Crystal  Space group  System  Theory  Remark  Result
HfSb2  I4/mcm  -  optB88-vdW  doubtful: it includes the strain energy of another functional's geometry  formation energy -0.34 eV per atom
MnSi$_2$  I4/mmm  (0 0 1) face, 7.3 Å thin film  DFT-HSE06  -  DOS near E$_F$ (about ±0.2 eV) 0.260 states/eV per atom; spin polarisation near the Fermi level -45.50 %; largest atomic spin magnetic moment 2.828 Bohr magnetons
Ba$_5$Cr$_5$O$_{14}$  P$\bar{3}$m1  Cr-site W (site 3 of 3), site fraction 1/5  r2SCAN+rVV10  not the ground state  ΔE$_{sub}$ 0.59 eV
SrSb$_2$  P2$_1$/m  -  PET-MAD-S 1.6 (machine-learned potential)  -  cell volume per atom 32.4 Å³ per atom